Calculations on CsKAgBiI4Br2 (space group I-4m2) with WC (remark: doubtful: it includes the strain energy of another functional's geometry) yield a ΔE_f of -1.04 eV/atom.
With DFT-PBE, we obtain for InGaAlAs3 (space group Imm2) an a-axis length of 4.158 Å, a lattice parameter b of 4.164 Å and a lattice parameter c of 17.68 Å.
Calculations on the (010) surface of TiAl2 (space group Cmmm) (18.1 Å film) with DFT-PBEsol yield a density of electronic states g(E) within roughly 0.2 eV on either side of the Fermi level of 0.460 states/eV per atom.
With DFT-PBE, we obtain for Cu(i)^0 in ordered AlSe0.75S0.25 (space group P3m1) (32-atom cell) (remark: doubtful) a net spin magnetisation per cell of 0.333 Bohr magnetons and a largest atomic spin magnetic moment of 0.019 Bohr magnetons.
Calculations on the (110) surface of orthorhombic tridymite (SiO2) (space group C2221) (4.4 Å film) with DFT-PBE yield an electron affinity (EA) of 2.59 eV. Experiment gives SiO2 (amorphous) an electron affinity of 0.9 eV (298 K).
Calculations on cubic perovskite CsCaCl3 with vdW-DF-cx yield a computed width of the largest electronic gap close to E_F of 5.548 eV and a computed energy gap between occupied and unoccupied states of 5.548 eV.
Calculations on the (110) Fe5CoNi4 surface (space group P2/m) (6.4 Å film) with DFT-PBEsol yield a mean nearest-neighbour distance of 2.393 Å, a film thickness (nucleus to nucleus) of 5.685 Å and a minimum atomic pair distance r_min of 2.370 Å.
Calculations on a free-standing 2D crystal of Cu2WS4 (space group P-42m) (3 layers) with hybrid DFT (HSE06) yield an electron affinity (EA) of 4.13 eV.
With PBE+D3, we obtain for the (010) KSb surface (space group P21/c) (7.1 Å film) an electron affinity (EA) of 2.92 eV.
With DFT-PBE, we obtain for the (010) ordered In0.2Ga0.6Al0.2As surface (space group Cm) (6.2 Å film) a surface energy γ of 0.60 J/m2.
Calculations on the (100) α-KHF2 surface (5.6 Å film) with DFT-PBEsol yield an ionization energy of 8.51 eV.
Calculations on V(Sn)^0 (site 1 of 2) in SnGeSiN4 (space group Pm) (28-atom cell) with DFT-PBE yield a mean outward displacement of first-shell atoms from the defect site of 0.076 Å and a greatest distance moved by any host atom of 0.299 Å.
Calculations on C(Si)^0 (site 2 of 2) in 4H-SiC (space group P63mc) (under -0.75% of biaxial strain in the (0001) plane, 32-atom cell, C-rich) with MACE-MPA-0+D3(BJ) (machine-learned potential) yield a defect formation enthalpy ΔH_f of 3.45 eV.
Calculations on a neutral La interstitial in LaFeSi (space group P4/nmm) (24-atom cell, from the pure elements) with DFT-PBEsol (remark: doubtful) yield a defect formation enthalpy ΔH_f of 2.51 eV.
With DFT-PBEsol, we obtain for the (100) surface of WMoSi4 (space group C2/m) (15.6 Å film) a density of electronic states g(E) within roughly 0.2 eV on either side of the Fermi level of 0.303 states/eV per atom.
Calculations on Cu3Zn (space group R-3m) with DFT (LDA) yield a mean atomic volume of 11.4 Å^3/atom.